Crystal  Symmetry  Case  Method  Result
tetragonal MgMnVF₆  P4₂nm, No. 102  -  r2SCAN+U and HSE06  max. polar LO freq. 565 cm^-1
monoclinic K₂MoO₂S₂ (potassium dithiomolybdate)  C2/c, No. 15  electron transport  HSE06 with spin–orbit coupling  maximum power factor divided by relaxation time at room temperature 12 ×10¹⁰ W/(m K² s); maximum power factor divided by relaxation time at 600 K 19 ×10¹⁰ W/(m K² s); maximum power factor divided by relaxation time at 900 K 22 ×10¹⁰ W/(m K² s)